Crystal	Space group	Functional	Result
V5Al3	I4/mmm	r2SCAN	volume-normalized absorption cross section of a small nanosphere in water (400–700 nm) 12 μm²/μm³; volume-normalized absorption cross section of a small nanosphere in water (700–1350 nm) 4.5 μm²/μm³
B4NiTi	P6/mmm	r2SCAN	unscreened plasma energy of the conduction electrons 2.34 eV; smallest eigenvalue of the unscreened plasma frequency tensor 2.24 eV; lowest plasmon energy 11.67 eV; opaque-surface solar absorptance α_sol 46 %; T_lum (film thickness 10 nm) 29 %; hyperbolic bandwidth 0.00 eV